Calculated properties

At the GGA-PBEsol level, Ga5AlPN5 (P3m1, #156) shows a K0 of 159 GPa.

At the SevenNet-l3i5 (machine-learned potential) level, Ru2TaNbN4 (P3m1) (remark: doubtful: it relaxed to a cell whose proportions differ from the given one's by over 8%) shows an elastic stiffness constant C44 of 13.18 GPa, a Poisson's ratio (Voigt–Reuss–Hill average) of 0.444, a longitudinal wave velocity of the polycrystalline aggregate of 5.347 km s⁻¹, a polycrystalline shear wave velocity of 1.693 km s⁻¹ and a θD from the mean sound velocity of 246.8 K.

According to MACE-MPA-0 (machine-learned potential), VMnIrPt (Pmmm, #47) has a V/N of 14.0 Å³/atom.

According to GGA-PBEsol, AuCuAl2Te4 (I-42m, #121) has a hole effective mass mh* harmonically averaged over directions of 0.139 mₑ, a shear modulus (VRH average) of 21.54 GPa, a Young's modulus E in the Hill approximation of 57.45 GPa, an elastic stiffness constant C11 of 75.82 GPa and an elastic stiffness constant C12 of 49.72 GPa.

According to SevenNet-0 (machine-learned potential), Ge7STe6 (R-3m) (on the lattice of Sn7STe6) has a lowest optical-branch frequency at the BZ center (negative for an imaginary mode) of -97.57 cm⁻¹.

At the DFT-LDA level, BiSc3In2N6 (P3m1) shows an electron effective mass of 0.42 mₑ.

According to PET-OMAD-S (machine-learned potential), TlPS2TeSe (P1, #1) has a K0 of 19 GPa.

At the TASK level, Li2Ta2SeS3 (P3m1, #156) (-1.5% [1-100] uniaxial strain) shows a theoretical band gap of 1.10 eV.

According to DFT-LDA, YPd2B2C (I4/mmm, #139) has a DOS within ~0.2 eV of EF of 0.469 states/eV per atom.

At the HSE level, CaIn2PbI3Br3 (P1, #1) (remark: doubtful) shows an electron effective mass of 0.92 mₑ.

According to r²SCAN, La3CaAu (Pm-3m, #221) has a DOS within ~0.2 eV of EF of 2.533 states/eV per atom, an orientationally averaged unscreened plasma frequency of 2.754 eV and a product of resistivity and electron mean free path, averaged over directions of 12.07 10⁻¹⁶ Ω m².

At the PBEsol+DMFT level, Mg2TiSnO6 (R3, #146) shows a largest long-lived d-shell local moment in the paramagnetic state of 0.049 μB and a largest instantaneous d-electron local moment of 1.155 μB.

At the HSE level, Ag2Ni3Zn (P4/mmm, #123) (remark: doubtful: it relaxed to a cell whose proportions differ from the given one's by over 8%) shows a formation energy of 0.16 eV atom⁻¹.

According to PBEsol+DMFT, Ca2Co4B4ON (Cmmm) has a largest long-lived d-shell local moment in the paramagnetic state of 0.191 μB, a largest instantaneous d-electron local moment of 1.408 μB and a quasiparticle mass renormalization of 1.452.

According to r²SCAN, Ag2PbCdCl6 (R3, #146) has a lowest optical-branch frequency at the BZ center (negative for an imaginary mode) of 39.78 cm⁻¹.

At the HSE level, NaBiHf2O6 (Imm2, #44) (-1% [001] uniaxial strain) shows a lattice parameter a of 5.787 Å, a unit-cell parameter b of 7.971 Å, a c-axis length of 5.704 Å, a mass density of 8.646 g/cc, an average nearest-neighbor distance ⟨dNN⟩ of 2.114 Å and a d_min(Bi–first shell) of 2.301 Å.

At the GGA-PBEsol level, Pb2Sn2Se3Te (Pmmm, #47) shows a formation energy of -0.44 eV atom⁻¹.

At the PET-MAD-S 1.6 (machine-learned potential) level, PbCdSTe (R3m, #160) shows a shear modulus (VRH average) of 5.07 GPa, a Young's modulus E in the Hill approximation of 14.18 GPa, an elastic stiffness constant C11 of 57.75 GPa, an elastic stiffness constant C12 of 50.38 GPa, an elastic stiffness constant C13 of 12.11 GPa and an elastic stiffness constant C33 of 14.98 GPa.

At the HSE level, TaAgPd (Ama2, #40) shows a formation energy of -0.07 eV atom⁻¹.

At the vdW-DF2 level, As3P (P-1, #2) shows a formation energy of 0.04 eV atom⁻¹.

According to r²SCAN, Ca2Pb3O8 (C2/m, #12) (pressure: 5 GPa) has a static εr of 10.4.

According to r²SCAN, BaCu2SiS4 (I-42m, #121) has a lowest optical-branch frequency at the BZ center (negative for an imaginary mode) of 48.82 cm⁻¹, a mean electronic dielectric constant ε∞ of 6.341 and a mean long-wavelength refractive index of 2.518.

At the TM level, SrAg2PbS4 (I-42m, #121) (-1.5% [100] uniaxial strain) shows a DOS within ~0.2 eV of EF of 0.553 states/eV per atom.

According to GGA-PBEsol, Cs2YbCl4 (I4/mmm, #139) (remark: without LO-TO splitting) has a highest Γ-point phonon frequency of 248 cm⁻¹.

At the PET-MAD-S 1.6 (machine-learned potential) level, Cs2SI4 (I4/mmm, #139) (remark: without LO-TO splitting) shows a highest Γ-point phonon frequency of 173 cm⁻¹.

According to DFT-LDA, RbMgH2F (P4/mmm, #123) has a hole effective mass mh* harmonically averaged over directions of 0.561 mₑ, a shear modulus (VRH average) of 40.41 GPa, a Young's modulus E in the Hill approximation of 96.45 GPa, an elastic stiffness constant C11 of 82.88 GPa and an elastic stiffness constant C12 of 29.25 GPa.

At the r²SCAN level, MgHg4SeTe4 (Imm2) shows a longest Hg bond length in the first coordination shell of 2.845 Å.

According to Stillinger-Weber (force field), Hg2ZnSeTe2 (Imm2) (-3.6% uniaxial strain along [100], other dimensions held) has a ΔE vs. the undeformed cell of 7.191 meV/atom and a uniaxial stress (tension positive) of -2.258 GPa.

At the rev-vdW-DF2 level, ZrSnSe4 (P2/m, #10) shows a V/N of 26.6 Å³/atom.

At the r²SCAN level, Li2CdSiSe2Te2 (Fmm2, #42) shows a mean electronic dielectric constant ε∞ of 5.854 and a mean long-wavelength refractive index of 2.420.

According to DFT-LDA, SrCa2O3 (P-3m1, #164) (pressure: 6 GPa) has a V/N of 13.4 Å³/atom.

According to r²SCAN, Li2SnGeBr6 (R3) (remark: doubtful: this method may have relaxed the cell to another structure than the given one) has a static εr of 9.7.